First-principles data

formula, system, method, remark, result
"OH-terminated m-HfO2(-111) (terminal OH: 2.3 nm⁻², bridging OH: 2.3 nm⁻²)", "C atom (in C2F3O2; bonded to 2 O and C) of the adsorbed product of the step OH* + CF3COOH → O2CCF3* + H2O, surface coverage 0.76 nm⁻²", r2SCAN on r2SCAN+rVV10 geometries, "the product may have lower forms; less sure, as electrons probably drifted into a level that the hole pulls down", "final-state Bader charge of C, including the core-hole charge 0.58 e; adsorbate's uptake of Bader electrons in response to core ionisation (overstates the charge transfer) 0.32"
"Si(100)-(2×1) with two Cl atoms per dimer, one at each end", "C atom (in C2H6Al; bonded to 3 H and Al; one of 2 alike) of reacted AlMe3 (split into C2H6AlCl (with Cl from the slab, with no bond to the surface) and CH3 (on Si)), surface coverage 0.85 nm⁻²", r2SCAN on r2SCAN+rVV10 geometries, other products may be lower, "Bader charge on C in the ground state -0.70 e; final-state Bader charge of C, including the core-hole charge -1.39 e; adsorbate's uptake of Bader electrons in response to core ionisation (overstates the charge transfer) 0.14"
Ru(0001) (clean surface), "C atom (bonded to 2 H and 2 C; one of 2 alike) of intact adsorbed (benzene)(1,3-cyclohexadiene)ruthenium, surface coverage 0.99 nm⁻²", r2SCAN on r2SCAN+rVV10 geometries, "partly dissociated, with a bond stretched by over 18%; at best metastable, as a reacted form is lower; the hole is probably overscreened in this small cell; a charge-transfer final state, so the main line may lie higher", "final-state Bader charge of C, including the core-hole charge -1.04 e; adsorbate's uptake of Bader electrons in response to core ionisation (overstates the charge transfer) 0.81"
α-cristobalite SiO2 (101) with silanol number α_OH = 4.9 nm⁻² (single silanols), "C atom (in C4H11NSi; bonded to 3 H and N) of the adsorbed product of the step O-SiMe2(NMe2)* + H → O-SiMe2(NMeCH2)* + H2 (earlier: SiMe2(NMe2)2 binds at O-H and loses NMe2 as HNMe2), surface coverage 0.61 nm⁻²", r2SCAN on r2SCAN+rVV10 geometries, the product may have lower forms, "Bader charge on C in the ground state 0.34 e; final-state Bader charge of C, including the core-hole charge -0.77 e; adsorbate's uptake of Bader electrons in response to core ionisation (overstates the charge transfer) 0.07"
"bare CoSi2(111), ending in a Si-Co-Si trilayer", "C atom (bonded to 3 H and Al, and to Co of the surface) of intact adsorbed AlMe3, coverage 0.91 per nm²", r2SCAN on r2SCAN+rVV10 geometries, "at best metastable, as a reacted form is lower", "Bader charge on C in the ground state -0.56 e; final-state Bader charge of C, including the core-hole charge -1.28 e; adsorbate's uptake of Bader electrons in response to core ionisation (overstates the charge transfer) 0.56"
Mo(110) (clean surface), "C atom (bonded to 3 H and Pt, and to 2 Mo of the surface) of intact adsorbed Pt(MeCp)Me3, surface coverage 0.89 nm⁻²", r2SCAN on r2SCAN+rVV10 geometries, "partly dissociated, with a bond stretched by over 18%", "Bader charge on C in the ground state -0.40 e; final-state Bader charge of C, including the core-hole charge -1.17 e; adsorbate's uptake of Bader electrons in response to core ionisation (overstates the charge transfer) 0.66"
bare W(110), "C atom (in CH3; bonded to 3 H, and to 3 W of the surface; one of 2 alike) of reacted HfCp2Me2 (split into C10H10Hf (on W) and 2 × CH3 (on W)), coverage 0.88 per nm²", r2SCAN on r2SCAN+rVV10 geometries, other products may be lower, "Bader charge on C in the ground state -0.69 e; final-state Bader charge of C, including the core-hole charge -1.31 e; adsorbate's uptake of Bader electrons in response to core ionisation (overstates the charge transfer) 0.75"
4H-SiC, "(N(C) + V(C)) complex, 4H phase, -1 charge state, occupying two C sites, one coordinated by 4 Si at 1.89 Å and the other by 4 Si at 1.88–1.90 Å", r²SCAN, -, C Bader charge averaged over 2 atoms located 3.6 Å from the center of the defect -2.76 e; net atomic charge from Bader analysis for one C atom 3.8 Å from the center of the defect -2.74 e; C Bader charge averaged over 2 atoms located 4.0 Å from the center of the defect -2.69 e; C Bader charge averaged over 2 atoms located 4.3 Å from the center of the defect -2.75 e; C Bader charge averaged over 2 atoms located 4.4 Å from the center of the defect -2.74 e; net atomic charge from Bader analysis for one C atom 4.7 Å from the center of the defect -2.70 e
a-Si3N4 with 4.3 NH2 sites and 4.3 NH sites per nm² of surface, "C atom (in C4F5; bonded to 2 F and C) of reacted hexafluorobutadiene (split into C4F5 (on N) and F (on Si)), surface coverage 0.86 nm⁻²", r2SCAN on r2SCAN+rVV10 geometries, "one small patch, and a learned potential made the glass; the surface is metastable, as it has a lower form; other products may be lower", Bader charge on C in the ground state 1.06 e
pristine surface of amorphous InGaZnO4, "C atom (bonded to H and 2 C, and to Zn of the surface) of intact adsorbed MgCp2, surface coverage 0.86 nm⁻²", r2SCAN on r2SCAN+rVV10 geometries, "one small patch, and a learned potential made the glass; partly dissociated, with a bond stretched by over 18%; at best metastable, as a reacted form is lower", "Bader charge on C in the ground state -0.26 e; final-state Bader charge of C, including the core-hole charge -1.31 e; adsorbate's uptake of Bader electrons in response to core ionisation (overstates the charge transfer) 0.25"
"Ir(111), with a quarter layer of O in fcc hollows (2×2)", "C atom (in C5MoO5; bonded to O, and to 3 Ir of the surface) of reacted Mo(CO)6 (split into C5MoO5 (on Ir and O) and CO (on Ir)), coverage 0.98 per nm²", r2SCAN on r2SCAN+rVV10 geometries, other products may be lower, "Bader charge on C in the ground state 0.59 e; final-state Bader charge of C, including the core-hole charge -0.16 e; adsorbate's uptake of Bader electrons in response to core ionisation (overstates the charge transfer) 1.25"
(111) surface of TiN with a full NH overlayer where the next nitrogen layer would lie, "C atom (in C3H9Si; bonded to 3 H and Si; one of 3 alike) of the adsorbed product of the step N-H* + SiMe3(NMe2) → N-SiMe3* + HNMe2, surface coverage 1.08 nm⁻²", r2SCAN on r2SCAN+rVV10 geometries, an idealized termination; the product may have lower forms, Bader charge on C in the ground state -0.67 e
hydroxyl-covered (0001) face of alpha-Al2O3 bearing 15.3 bridged OH groups per square nanometre, "C atom (in C8H24N4Ta; bonded to 3 H and N; one of 8 alike) of the adsorbed product of the step O-H* + Ta(NMe2)5 → O-Ta(NMe2)4* + HNMe2, surface coverage 0.73 nm⁻²", r2SCAN on r2SCAN+rVV10 geometries, the product may have lower forms, "Bader charge on C in the ground state 0.35 e; final-state Bader charge of C, including the core-hole charge -0.77 e; adsorbate's uptake of Bader electrons in response to core ionisation (overstates the charge transfer) 0.12; spread of the C 1s initial-state shifts across like atoms (highest minus lowest) 0.74 eV"
H-terminated Si0.5Ge0.5(100)-(2×1) (one H per dimer atom), "C atom (bonded to 3 H and N; one of 2 alike) of intact adsorbed 1,3-dimethylimidazol-2-ylidene, surface coverage 0.82 nm⁻²", r2SCAN on r2SCAN+rVV10 geometries, "one random arrangement of the alloy; at best metastable, as a reacted form is lower; a bond of the surface opens", "Bader charge on C in the ground state 0.34 e; final-state Bader charge of C, including the core-hole charge -0.76 e; adsorbate's uptake of Bader electrons in response to core ionisation (overstates the charge transfer) 0.18"